We ran r2SCAN+rVV10 on a free-standing ZrO₂ slab (parent phase: monoclinic P21/c, orientation: (1̄11), cation layers: 8) (bare slab, in-plane cell relaxed, areas from the unrelaxed cell) (remark: not checked against measurements; the k-mesh can miss a band edge) and found that its EA (bulk band edge, mean of both faces) is 3.02 eV.
When the process e⁻ + TaO₂(OH) → TaO₂ + OH⁻ (dissociative attachment, gas phase) is calculated with r2SCAN-D4//ωB97X-D3(BJ) (remark: not checked against measurements), the thermodynamic threshold (T = 0 K) is 3.24 eV.
We ran HISS + transition-state theory with r2SCAN prefactors on vacant O site in amorphous In–Ga–Zn oxide (In:Ga:Zn = 4:2:3) (model 5 (168 atoms/cell)) (remark: a learned potential made the glass; not checked against measurements) and found that its base-10 logarithm of the defect diffusivity in cm²/s at 100 °C, Fermi energy at the conduction band edge, with trapping at charge 0 is -24.1, its base-10 logarithm of the defect diffusivity in cm²/s at 200 °C, Fermi energy at the conduction band edge, with trapping at charge 0 is -19.1, its base-10 logarithm of the defect diffusivity in cm²/s at 300 °C, Fermi energy at the conduction band edge, with trapping at charge 0 is -15.9 and its base-10 logarithm of the defect diffusivity in cm²/s at 400 °C, Fermi energy at the conduction band edge, with trapping at charge 0 is -13.7.
When the gas-phase insertion pathway from TiCl₄ + SiF₂ to Ti(SiClF₂)Cl₃ is calculated with ωB97X-D3(BJ), the d(Ti–Cl) of the broken bond in the product is 3.74 Å, the residual Ti···Cl Mayer bond order in the product after cleavage of that bond is 0.05, the new Ti–Si bond length in the product is 2.50 Å, the Ti–Si Mayer bond order in the product (new bond) is 0.93, the new Si–Cl bond length in the product is 2.03 Å and the Si–Cl Mayer bond order in the product (new bond) is 1.22.
When Si on the N site next to a N monovacancy in beta-Si₃N₄ (N sites: CN = 3 to Si, d_avg = 1.73 Å, and CN = 3 to Si, d_avg = 1.74 Å, M = 0 μB (q = +2), 1 μB (q = +1), metastable at q = +2) is calculated with HSE06 hybrid DFT (remark: such values missed their lab check), the reorganisation energy λ for q = +2, starting at the q = +1 equilibrium geometry is 1.01 eV, the Huang–Rhys factor in charge state +2, starting from the geometry of charge state +1 is 23, the effective phonon energy ħΩ in charge state +2, along the +2/+1 configuration coordinate is 37 meV, the reorganisation energy λ for q = +1, starting at the q = +2 equilibrium geometry is 1.12 eV, the Huang–Rhys factor in charge state +1, starting from the geometry of charge state +2 is 23 and the effective phonon energy ħΩ in charge state +1, along the +2/+1 configuration coordinate is 43 meV.
When the loss of one H atom from adsorbed CH₂CH to the Hf/N-terminated HfN(100) surface, leaving C₂H₂* and H* is calculated with harmonic transition-state theory on RPBE//rev-vdW-DF2 (remark: the program warned about an electronic state), the log10 of the rate constant of the forward reaction in s⁻¹ at 200 °C is 2.9, the log10 of the rate constant of the forward reaction in s⁻¹ at 300 °C is 4.6, the log10 of the rate constant of the forward reaction in s⁻¹ at 400 °C is 5.8 and the common logarithm of the rate constant of the back reaction in s⁻¹ per site, at 300 °C and unit coverages is 4.3.
When Si–N bond cleavage in Si(NHSiH₃)F₂-NHSiH₃ (silicon nitride cluster model) via acid hydrolysis with aqueous H₃O⁺ (3 added explicit waters, c(etchant) = 1 mol/L, along the associative path) is calculated with ωB97M-V/SMD//B3LYP-D4 (remark: this method missed its lab check; ωB97M-V's Si-N barriers are far below those from measured etch rates), the Gibbs energy of activation at 25 °C taken as the largest increase from the reactants or any preceding minimum is 59.0 kJ mol⁻¹, the log10 k (Eyring, per bond, k in s⁻¹, 25 °C, 1 M etchant) is 2.5 and the log_10 of the per-bond second-order Eyring rate constant (M⁻¹ s⁻¹) at 25 °C in the dilute limit is 2.5.
When an adlayer of iPr-amd on Co(0001) (1.33 nm² cell, iPr-amd: N,N'-diisopropylacetamidinate) is calculated with rev-vdW-DF2 (remark: not checked against measurements), the E_f/adsorbate (mean) at 0.8 per nm², gas references CH₄, NH₃ and H₂ is 5.38 eV, the E_f/adsorbate (mean) at 1.5 per nm², gas references CH₄, NH₃ and H₂ is 5.49 eV and the E_f/adsorbate (mean) at 2.3 per nm², gas references CH₄, NH₃ and H₂ is 6.31 eV.
When Mg on Ce's site in ceria (CeO2) (Fm-3m) is calculated with DD-RSH-CAM (remark: this charge state isn't settled), the shortest Mg–O bond length, q = 0 is 2.05 Å, the off-center displacement of Mg (charge state 0) is 0.51 Å, the shortest Mg–O bond length, q = -2 is 2.36 Å and the off-center displacement of Mg (charge state -2) is 0.03 Å.
When the gas-phase reaction SiH3OCH(CH3)2 → CH3CHCH2 + SiH3OH is calculated with rev-vdW-DF2//PBE0-D3(BJ) (remark: not checked against measurements), the ΔH_r(T = 298 K) is 61.4 kJ mol⁻¹.
When a zero-bias junction of w-Al₀.₆₇Sc₀.₃₃N(0001) with Ti-terminated TiN(111) on both sides (8 cation planes thick, ordered alloy with zigzag chains of the rarer cation, rock-salt TiN strained to fit the film, abrupt single-domain model, with 1 N added for each outermost cation at its top interface, polarized toward the top interface) is calculated with PBEsol on r2SCAN+rVV10 geometries (remark: not checked against measurements; the electrode is strained by up to 5.6%), the out-of-plane internal field E_int in the film (positive if parallel to the polarization) is 7.2 MV/cm.
We ran r2SCAN+rVV10 on the reaction O-H* + SiH3(NiPr2) → O-SiH2(NiPr2)* + H2 (first ligand exchange) on α-cristobalite SiO₂(101) surface with 4.9 single silanol groups/nm² (1.63 nm² surface cell) and found that its d(Si–O) of the new bond in the product is 1.64 Å.
When an O atom (bonded to 2 In and 2 Zn; 3.07 Å from the defect) at an O vacancy holding one H (charge +1; as H on metal; the missing O was bonded to 2 In, 1 Ga and 1 Zn; nearest metals Ga at 1.9 Å, In at 2.4 Å, In at 2.5 Å, Zn at 2.6 Å and In at 3.4 Å) in amorphous multicomponent oxide with In, Ga and Zn cations in a mole ratio of 3:1:1 is calculated with r2SCAN meta-GGA (remark: not checked against measurements; a learned potential made the glass; without the cell's charged background, about 0.2 eV higher per unit of positive charge; with the core hole its sign may differ), the O 1s binding energy shift in the initial-state approximation, relative to the O mean in the pristine film is 0.13 eV and the initial-state O 1s core-level binding energy shift relative to the same atom in the defect-free structure is 0.14 eV.
When near-interfacial oxygen vacancy in the SiO₂/GaN(11̄00) system (2.2 Å deep in the a-SiO₂ layer measured from interface 2, bonded to 2 Si) is calculated with HSE06 hybrid DFT (remark: one site in one model; a metastable level; this method missed its lab check), the ε(+1/0) − E_VBM, a-SiO₂ is 2.14 eV and the conduction band minimum of amorphous SiO₂ minus the (+1/0) charge transition level is 5.34 eV.
We ran PBE0-D3(BJ)/SMD//B3LYP-D4 on the aqueous-phase reaction of In(OH)₂(OGa(OH)₂(H₂O))(H₂O) with HF to give Ga(OH)₃(H₂O) and InF(OH)₂(H₂O) (pure water as a continuum only, non-dissociated solutes at 1 mol/L) (remark: checked against only a few measurements; the continuum hydrates HF too weakly) and found that its reaction Gibbs energy Δ_rG at 25 °C is -3.5 kJ mol⁻¹.
We ran r2SCAN with HSE06 band edges on a B substitutional on O in normal spinel MgAl₂O₄ (remark: an unsure finite-size correction; such peaks were too low in GaN) and found that its free-to-bound emission peak (radiative hole capture, initial q = +2) is 2.23 eV.
We ran PBEsol at r2SCAN's lattice on a C substitutional on Al next to a Ca substitutional on Al in α-Al₂O₃ (charge 0, C1 symmetry, local vibrational mode: the 2nd highest of 3) (remark: its lab check passed, but had no case like this) and found that its ν_harm is 1344 cm^-1.
We ran r2SCAN meta-GGA on cubic Li₂CdPb (Fm3̄m) (r2SCAN-relaxed structure) and found that its average Fermi velocity is 11.3 ×10⁵ m/s.
When the gas-phase dissociation TiF4(NMe3)⁺ (in loosely held pieces) → TiF3(NMe3)⁺ + F is calculated with ωB97M-V//ωB97X-D3(BJ) (remark: not checked against measurements), the 0 K dissociation energy is 3.53 eV.
When the gas-phase ion-pair dissociation e⁻ + WO₃ → WO₂⁺ + O⁻ + e⁻ is calculated with PBE0-D3(BJ)//ωB97X-D3(BJ) (remark: not checked against measurements), the thermodynamic threshold (T = 0 K) is 13.43 eV.
When the reaction Ru(tmm)(CO)3 → C7H5O3Ru* + H* (by C-H scission; Ru(tmm)(CO)3 = tricarbonyl(trimethylenemethane)ruthenium) at a full inhibitor layer of bis(dimethylamino)dimethylsilane (bound by SiMe2(NMe2)2 → SiC6H17N2* + ½ H2; 2.0 per nm²) on bare Mo(110) surface (1.54 nm² surface unit cell) is calculated with r2SCAN+rVV10 (remark: not checked against measurements; the inhibitors move aside, over an unknown barrier), the ΔE, separated reactants → adsorbed products is -0.92 eV.
When Co on Al(110) in pseudomorphic registry is calculated with RPBE (remark: the same calculation in r2SCAN+rVV10 missed its lab check on wetting), the energy to add 2 monolayers together from the unstrained bulk metal, per cell with one atom in each is 0.73 eV.
When pseudomorphic Ti on Al(110) (3 monolayers) is calculated with r2SCAN+rVV10, the work function is 3.36 eV, the shortest interfacial bond length to substrate Al is 2.82 Å, the abs(m_s) per atom in the topmost layer, Hirshfeld partitioning is 0.45 μ_B and the top-layer d-band centroid relative to the Fermi energy is 1.10 eV.
When a surface Hf atom (bonded to 6 O, and to O of the adsorbate; 2.3 Å below the adsorbate-free surface's top heavy atom; one of 2 alike) beside intact adsorbed butanal on a-HfO₂ with OH coverage of 6.7 nm⁻² (adsorption density 0.84 nm⁻²) is calculated with HSE06 ΔSCF on r2SCAN+rVV10 geometries (remark: its lab check passed, but had no case like this; one small patch, and a learned potential made the glass; its calibration, in a metal, may not carry over; a bond of the surface opens; less sure for a transition metal in a compound), the Hf 4f7/2 XPS binding energy referred to the vacuum level of the surface before adsorption and calibrated to a single measured peak is 21.01 eV.